DFT results

## gaseous SbI2, name: antimony diiodide
CCSD(T)//ωB97X-D3(BJ) results
remark: not checked against measurements; a ground state's spin is unsure; probably a little low, as the bonds to iodine come out too short
E(neutral) − E(anion) at the anion's equilibrium geometry: 3.41 eV

## gaseous Ru(acac), name: (acetylacetonato)ruthenium
ωB97M-V//ωB97X-D3(BJ) results
remark: not checked against measurements; not a one-electron transition, so may not be a spectrum's first strong band
E(neutral) − E(anion) at the anion's equilibrium geometry: 0.67 eV

## gaseous C2F5CH=CH2, name: 3,3,4,4,4-pentafluoro-1-butene
PBE0-D3(BJ)//ωB97X-D3(BJ) results
remark: not checked against measurements; the ion is at best metastable
VDE at the anion's greatly elongated equilibrium geometry: 2.16 eV

## gaseous Co(OMe), name: methoxocobalt
B2GP-PLYP-D3(BJ)//ωB97X-D3(BJ) results
remark: not checked against measurements
E(neutral) − E(anion) at the anion's equilibrium geometry: 1.40 eV

## gaseous RuF(NH2), name: amidofluororuthenium
r2SCAN-D4//ωB97X-D3(BJ) results
remark: not checked against measurements; an electronic state is unsure
E(neutral) − E(anion) at the anion's equilibrium geometry: 1.59 eV

## gaseous IrO, name: iridium monoxide
B2GP-PLYP-D3(BJ)//ωB97X-D3(BJ) results
remark: not checked against measurements; includes a large, rough spin-orbit shift
E(neutral) − E(anion) at the anion's equilibrium geometry: 2.01 eV

## gaseous RhCp(CNMe), name: (cyclopentadienyl)(methyl isocyanide)rhodium
PBE0-D3(BJ)//ωB97X-D3(BJ) results
remark: not checked against measurements
E(neutral) − E(anion) at the anion's equilibrium geometry: 1.58 eV

## gaseous Ti(NMe2), name: (dimethylamido)titanium
ωB97M-V//ωB97X-D3(BJ) results
remark: not checked against measurements
E(neutral) − E(anion) at the anion's equilibrium geometry: 0.78 eV

## gaseous Se(NH2)2, name: diamidoselenium
CCSD(T)//ωB97X-D3(BJ) results
remark: not checked against measurements; the ion is at best metastable
E(neutral) − E(anion) at the anion's equilibrium geometry: 1.20 eV

## gaseous HfCl(OMe), name: chloro(methoxo)hafnium
PBE0-D3(BJ)//ωB97X-D3(BJ) results
remark: not checked against measurements
E(neutral) − E(anion) at the anion's equilibrium geometry: 0.90 eV

## gaseous PdCp, name: (cyclopentadienyl)palladium
r2SCAN-D4//ωB97X-D3(BJ) results
remark: not checked against measurements
VDE of the rearranged anion: 1.60 eV

## gaseous RhCl2(OH), name: dichloro(hydroxo)rhodium
PBE0-D3(BJ)//ωB97X-D3(BJ) results
remark: not checked against measurements
E(neutral) − E(anion) at the anion's equilibrium geometry: 3.68 eV

## gaseous FeCp, name: (cyclopentadienyl)iron
r2SCAN-D4//ωB97X-D3(BJ) results
remark: not checked against measurements
E(neutral) − E(anion) at the anion's equilibrium geometry: 0.86 eV

## gaseous SiHF2Cl, name: chlorodifluorosilane
CCSD(T)//ωB97X-D3(BJ) results
remark: not checked against measurements; the ion is at best metastable
E(neutral) − E(anion) at the anion's equilibrium geometry: 2.34 eV

## gaseous ZrF, name: zirconium monofluoride
PBE0-D3(BJ)//ωB97X-D3(BJ) results
remark: not checked against measurements
E(neutral) − E(anion) at the anion's equilibrium geometry: 1.02 eV

## gaseous CrOBr2, name: dibromooxochromium
CCSD(T)//ωB97X-D3(BJ) results
remark: not checked against measurements
E(neutral) − E(anion) at the anion's equilibrium geometry: 3.33 eV